Simulation summary

When P3Sn4 (space group R-3m) (crystal structure from r2SCAN) is calculated with PBEsol + Boltzmann transport with a constant mean free path (remark: not checked against measurements), the transverse ordinary magnetoresistance Δρ/ρ0 (three-axis mean, B × mean free path = 100 T·nm) is 4.7 %, the transverse ordinary magnetoresistance Δρ/ρ0 (three-axis mean, B × mean free path = 1000 T·nm) is 93 %, the longitudinal orbital magnetoresistance Δρ/ρ at Bℓ = 100 T nm, averaged over three axes is 2.3 % and the longitudinal orbital magnetoresistance Δρ/ρ at Bℓ = 1000 T nm, averaged over three axes is 44 %.
When the etch step *ReF + *F → ReF2(g) (the Re is an adatom, and takes F from the terrace) on Re(0001) with 1.0 F per nm² on its terrace (1.05 nm² cell) is calculated with rev-vdW-DF2//r2SCAN+rVV10 (remark: not checked against measurements), the reaction energy excluding product desorption is -0.13 eV.
We ran r2SCAN+rVV10 on ZnO (wurtzite), Li content 25% and B content 25% of cation sites (zero pressure, one Zn24Li12B12O48 SQS) (remark: this method missed its lab check) and found that its ε∞ (E ⊥ c) is 3.37 and its εzz^∞ (z ∥ c) is 3.41.
We ran rev-vdW-DF2 with spin-orbit coupling on a 6-layer stack of MoSe2 in AbA BcB AbA BcB AbA BcB stacking (sites lettered from the bottom, anions in capitals) (remark: not checked against measurements) and found that its valence band edge Ev at the zone centre relative to the vacuum above the top surface is -5.223 eV, its fraction of the VBM state localized on layer 1 from the bottom is 4 %, its fraction of the VBM state localized on layer 2 from the bottom is 19 %, its fraction of the VBM state localized on layer 3 from the bottom is 28 %, its fraction of the VBM state localized on layer 4 from the bottom is 31 % and its fraction of the VBM state localized on layer 5 from the bottom is 15 %.
When a (110)-oriented SrTiO3/LaAlO3 perovskite superlattice (1 and 1 cation planes in turn, stress-free, space group Pmma, pseudocubic axes a ≤ b) is calculated with PBEsol on r2SCAN+rVV10 geometries (remark: not checked against measurements), the average strontium Born charge along a is 2.71 e, the average Born dynamical charge of Sr along b is 2.71 e, the mean strontium Born dynamical charge along c is 2.54 e, the average lanthanum Born charge along a is 4.21 e, the average Born dynamical charge of La along b is 4.21 e and the mean lanthanum Born dynamical charge along c is 4.36 e.
We ran harmonic transition-state theory on RPBE//rev-vdW-DF2 on dissociation of adsorbed cyclo[C(C(CH2)(CH3))CH(O)CHC(CH2)CHCH] into cyclo[C(C(CH2)2)CH(O)CHC(CH2)CHCH]* and H* on Ru(0001) and found that its lg(k_fwd/s⁻¹) at 200 °C is 12.2, its lg(k_fwd/s⁻¹) at 300 °C is 12.3, its lg(k_fwd/s⁻¹) at 400 °C is 12.5 and its log₁₀(k_−1/s⁻¹), reverse step, per site with θ = 1 for each reacting adsorbate, T = 300 °C is 7.0.
When [Ga(H2O)6]³⁺(aq) + C2H7NO(aq) ⇌ [Ga(C2H7NO)(H2O)4]³⁺(aq) + 2 H2O (ligand, in any protonation state: ethanolamine) is calculated with PBE0-D3(BJ)/SMD//B3LYP-D4 with no outer waters (remark: the same calculation in ωB97M-V/SMD missed its lab check; the method's mean absolute error on like measurements is 8.8 log units), the base-10 logarithm of the binding constant K at 25 °C is 10.4.
We ran LDA on a 5-layer stack of WSe2 in AbA CaC BcB CaC AbA stacking (stacking sequence read from the bottom up, capital letters denote anions) (remark: not checked against measurements) and found that its fixed lattice constant (a = a_monolayer) is 3.252 Å, its Δφ (electrostatic potential in vacuum, above minus below) is 0.0 mV and its 2D sheet polarization normal to the plane (positive toward the top) is 0.000 pC/m.
When the gas-phase dissociation NiF(dmamp)⁺ → Ni(dmamp)⁺ + F (dmamp: 1-dimethylamino-2-methyl-2-propoxo) is calculated with ωB97M-V//ωB97X-D3(BJ) (remark: not checked against measurements), the 0 K dissociation energy is 3.27 eV.
When the H⁻ + InH2(NH3)⁺ ion-pair channel of gas-phase InH3(NH3) under electron impact is calculated with ωB97M-V//ωB97X-D3(BJ) (remark: not checked against measurements), the thermochemical onset at 0 K is 8.02 eV.
When a Zn atom (bonded to 4 O at 1.89 to 2.04 Å) in amorphous In-Zn mixed oxide with a molar In-to-Zn ratio of 1:5 (defect-free, melt-quenched sample 2) is calculated with LAK on r2SCAN geometries (remark: such values missed their lab check; a learned potential made the glass), the zinc-67 quadrupolar coupling C_Q is -20.5 MHz.
When the gas-phase dissociative ionization e⁻ + W(CO)(NH3) → W(CO) + NH3⁺ + 2 e⁻ is calculated with PBE0-D3(BJ)//ωB97X-D3(BJ) (remark: not checked against measurements; a ground state's spin is unsure), the thermochemical onset at 0 K is 11.23 eV.
When the gas-phase protolysis AlH(CH3)2 + CH3OH → AlH(CH3O)(CH3) + CH4 is calculated with PBE0-D3(BJ)//ωB97X-D3(BJ) (remark: the same calculation in ωB97M-V missed its lab check on activation energies), the activation enthalpy ΔH‡ at 298 K for the singlet pathway from isolated reactants is -29.6 kJ mol⁻¹.
When Ga-site Li (Li_{Ga}) in GaInO4Zn (space group R3m) (ordered cell, defect charge -2, defect density 1e20 cm⁻³, relaxation time approximation at 300 K, scattering by free carriers not included) is calculated with r2SCAN + T-matrix and Boltzmann transport (remark: this method missed its lab check on dopants that give free carriers; the defect's scattering is probably a little low; the real, disordered material conducts heat much less well), the vibrational frequency below which modes carry 50% of the phonon heat flux is 1.5 THz and the phonon MFP Λ at κ_cum/κL = 50% is 200 nm.
When gaseous Ir(Me-amd)(C2H4)2 (name: (N,N'-dimethylacetamidinato)bis(ethylene)iridium) is calculated with ωB97M-V//ωB97X-D3(BJ) (remark: not checked against measurements; spin-contaminated), the anion vertical detachment energy is 1.93 eV.
When an O atom (bonded to C, and to Ti of the surface) of intact adsorbed HCOOH on clean (100)-oriented TiN surface (coverage = 0.86/nm2) is calculated with PBEsol ΔSCF on r2SCAN+rVV10 geometries (remark: its lab check passed, but had no case like this; at best metastable, as a reacted form is lower), the O 1s core-electron binding energy (CEBE) from EF on a scale anchored to one measured line is 532.59 eV.
When the aqueous Al(OH)2(H2O)-NHAl(OH)2(H2O) + NH3 reaction (Al–N cleavage, AlN cluster model) (3 added explicit waters, c(etchant) = 1 mol/L, via initial addition of the new group to the metal) is calculated with LC-ωPBE-D3(BJ)/SMD//B3LYP-D4 (remark: this method missed its lab check; the change with temperature is unreliable; the metal has fewer neighbors than in many solids, so may react far more easily than its film; the metal may hold too few waters; ωB97M-V's barriers on metals are below measured ones; forms with a further bridge, which can be much lower, were left out), the base-10 logarithm of the per-bond Eyring rate in s⁻¹ at 80 °C and an etchant concentration of 1 mol L⁻¹ is 2.4.
We ran HSE06 ΔSCF on r2SCAN+rVV10 geometries on a C atom (bonded to 2 H and 2 C; one of 2 alike) of intact adsorbed Ru(EtCp)2 on bare monoclinic HfO2(-111) (coverage 0.76 per nm²) (remark: not checked against measurements) and found that its core-level C 1s binding-energy shift (relative to C bonded to 2 H and 2 C in gaseous Ru(EtCp)2) is -0.02 eV.
When C (space group Fd-3m) (in tension along [111], other stresses relaxed) is calculated with r2SCAN, the shortest interatomic distance d(C–C) at the highest stress for pairs that were neighbours before straining is 1.54 Å and the maximum C-C distance at maximum stress among pairs that are neighbors at zero strain is 1.79 Å.
We ran optB88-vdW//rev-vdW-DF2 on the reaction Al(N(CH3)3)* → Al* + N(CH3)3* on Al-terminated RuAl(100) (remark: this method puts whole depositions too far uphill) and found that its ΔrE for separately adsorbed species is -0.48 eV.
When initially clean bixbyite In2O3(111) with 6.8 adsorbed H atoms per nm² (simulation cell with a 1.78 nm² cross-section parallel to the surface) is calculated with HSE06//r2SCAN+rVV10 (remark: a rebuilt layer, which a real surface needn't reach; electrons probably enter the slab's conduction band, so it's sensitive to the cell and method; its electronic state is in doubt), the E_VBM − E_vac for the upper half of the slab is -3.39 eV and the LUMO level of the upper half of the slab relative to vacuum is -3.24 eV.
When free-standing wz-GaN(0001) (bulk space group P6_3mc, thickness of 10 cation layers) (clean slab) is calculated with r2SCAN+rVV10 (remark: not checked against measurements; unsure, as the film's gap is nearly or fully closed in r2SCAN+rVV10; rough), the E(triplet) − E(singlet) is 0.7 eV.
We ran ωB97M(2)//PBE0-D3(BJ) on the gas-phase reaction SiF2(CH3)2 → SiF(CH2)(CH3) + HF (remark: not checked against measurements) and found that its reaction enthalpy at 298 K is 393.2 kJ mol⁻¹.
When the band of the Si-O stretch of OH bonded to Si (mixed with the bend of OH bonded to Si; the lower in wavenumber of 2 such; one mode per cell) at the reacting site after the step H2O(g) → OH* + H* (at the two atoms of one dimer (bare Si and bare Si)) on clean 2×1-reconstructed Si(001) surface (cell covering 2.4 square nanometres) is calculated with PBEsol (remark: not checked against measurements; the product may have lower forms), the IIR per cell (E ⊥ surface) is 82 km/mol.
We ran r2SCAN+rVV10 on the reaction Si-O + HCl → Si-Cl + H-O of one molecule with one Si-O bond in SiO2 in non-crystalline form (at one 1.63 Å bond picked for a low product, with the attacked Si bonded to 4 O, and the leaving O to 2 Si at an angle of 143° to the bond, with the molecule beside it, before it reacts) (remark: a learned potential made the glass) and found that its Si–O distance (attacked atom to leaving atom) is 1.63 Å, its separation between the Si under attack and the incoming molecule's Cl is 4.04 Å, its distance between the attacking molecule's chlorine and the transferring hydrogen is 1.29 Å and its O···H distance (leaving atom to transferred atom) is 2.74 Å.
We ran CCSD(T)//ωB97X-D3(BJ) on the gas-phase dissociation SiMe2(iBu) → SiMe(iBu) + CH3 (remark: not checked against measurements) and found that its bond dissociation energy at 0 K is 2.63 eV.
We ran r2SCAN on an O atom (bonded to 1 In and 2 Zn; 3.01 Å from the defect) at an O vacancy holding one H (charge +1; as H on metal; the missing O was bonded to 2 In and 2 Zn; nearest metals In at 2.1 Å, In at 2.3 Å, Zn at 2.5 Å, Zn at 3.1 Å and In at 3.7 Å) in amorphous In-Ga-Zn-O (In:Ga:Zn = 2:1:2) (remark: such values missed their lab check; a learned potential made the glass) and found that its nuclear quadrupole coupling constant C_Q of ¹⁷O is 4.68 MHz and its asymmetry ηQ of the quadrupole coupling tensor is 0.76.
When an interstitial C atom (C_{i}) in alpha-Ge is calculated with DD-RSH-CAM (remark: an unsure finite-size correction; a lower state may be missing; spin-orbit coupling matters here, and is left out; a charge may not be stable; this method missed its lab check), the (1+/0) charge transition level above the VBM is 0.27 eV, the (1+/0) charge transition level below the CBM is 0.44 eV, the (0/1−) charge transition level above the VBM is 0.41 eV and the (0/1−) charge transition level below the CBM is 0.31 eV.
We ran transition-state theory on optB88-vdW//r2SCAN+rVV10 on the reaction MoO2Cl2 → MoO2Cl* + Cl* at a full inhibitor layer of acetic acid (bound by AcOH → C2H3O2* + ½ H2; 6.8 per nm²), less one molecule per cell, on bare Co(0001) (1.47 nm² cell, gas at 10 Pa) (remark: not checked against measurements; the inhibitors move aside, over an unknown barrier; the product can fall back, so it assumes a further step that takes 1 s; with estimated vibrations) and found that its log10(net TOF / s⁻¹) at 250 °C, without competing reactions is -0.6, its log10(net TOF / s⁻¹) at 400 °C, without competing reactions is -3.4 and its log10(net TOF / s⁻¹) at 550 °C, without competing reactions is -5.2.
When an isolated pair of neutral Sn and Cs atoms (lowest electronic state found, relative to the separate atoms) is calculated with scalar-relativistic LDA (remark: not checked against measurements), the interaction energy at a separation of 1.4 Å is 66.29 eV, the interaction energy at a separation of 1.5 Å is 46.52 eV, the interaction energy at a separation of 1.6 Å is 32.62 eV, the interaction energy at a separation of 1.8 Å is 15.78 eV, the interaction energy at a separation of 2 Å is 7.291 eV and the interaction energy at a separation of 2.2 Å is 3.018 eV.
We ran r2SCAN+rVV10//rev-vdW-DF2 on the reaction Ir(MeCp)(chd)* → Ir(cyclo[CH2CHCHCHCHCH])(MeCp)* + H* on Ir(111) (chd: 1,3-cyclohexadiene) (remark: the same calculation in rev-vdW-DF2 missed its lab check) and found that its intrinsic activation energy of the surface step, from the adsorbed reactant is 0.63 eV and its ETS relative to the gas-phase reactant is -0.94 eV.
We ran PBEsol on wurtzite Al0.75Sc0.25N with O on 6.25% of the anion sites and compensating vacancies on 2.08% of the cation sites ((0001) film at 0% biaxial strain, one quasi-random Al35Sc12N45O3 cell) (remark: the same calculation in r2SCAN+rVV10 missed its lab check) and found that its ε∞ (E ⊥ c) is 5.05 and its εzz^∞ (z ∥ c) is 5.26.